First-principles data

| crystal | space group | case | method | remark | result |
|---|---|---|---|---|---|
| Zn2In2S5 | R3m | Ga substituting for Zn (site 1 of 2), 1 in 8 | r2SCAN+D3(BJ) | - | unit-cell parameter a 3.880 Å; c 45.62 Å; average distance from the dopant site to its 4 nearest neighbors 2.384 Å; per-atom volume change ΔV/V_0 1.321 % |
| triclinic SnSiTe3 | P-1 | - | GGA-PBEsol | - | unit-cell parameter a 4.154 Å; lattice parameter b 7.716 Å; c 10.43 Å |
| cubic manganese iron silicide (MnFeSi2) | Fm-3m | point defect Cu(Mn), substitution level 1/8 | r²SCAN | - | unit-cell parameter a 5.503 Å; average distance from the dopant site to its 8 nearest neighbors 2.478 Å; per-atom volume change ΔV/V_0 0.852 % |
| rock-salt indium(III) phosphide | - | point defect Si(In), substitution level 1/16 | r²SCAN | - | unit-cell parameter a 5.466 Å; average distance from the dopant site to its 6 nearest neighbors 2.487 Å; per-atom volume change ΔV/V_0 -1.421 % |
| orthorhombic Cd8S7Se | Pmm2 | point defect Zn(Cd) (site 2 of 6), substitution level 1/16 | r²SCAN | - | unit-cell parameter a 4.158 Å; lattice parameter b 8.319 Å; c 11.74 Å; average distance from the dopant site to its 4 nearest neighbors 2.365 Å; per-atom volume change ΔV/V_0 -1.617 % |
| cubic lithium nickel silicide (LiNi2Si) | Fm-3m | - | r²SCAN | - | unit-cell parameter a 5.487 Å; crystal density 6.130 g/cm3; mean nearest-neighbour distance 2.376 Å; minimum interatomic distance 2.376 Å |
| trigonal Ba-Sr-Pt-Ga compound BaSrPt2Ga2 | P-3m1 | - | r²SCAN | doubtful: the k-mesh, or the interpolation on it, may be too coarse | unit-cell parameter a 4.377 Å; c 9.118 Å |
| rhombohedral scandium nickel bismuth antimonide (Sc2Ni2BiSb) | R3m | - | r²SCAN | - | unit-cell parameter a 4.346 Å; c 21.33 Å |